First-principles data

r2SCAN+rVV10 with HSE06 band edges predicts that the P-4m2 HgCdTe2(112) [zincblende (110)]/Fd-3m Si(110) heterojunction, lattice match 2 has a hole barrier from the film into the substrate of -0.428 eV and an electron barrier from the substrate into the film of -1.11 eV.
r2SCAN+rVV10 with HSE06 band edges predicts that the R-3m SmSI(0001)/I-42d CuInS2(110) heterojunction (remark: 4f levels left out) has a hole barrier from the film into the substrate of -1.29 eV and an electron barrier from the substrate into the film of 0.701 eV.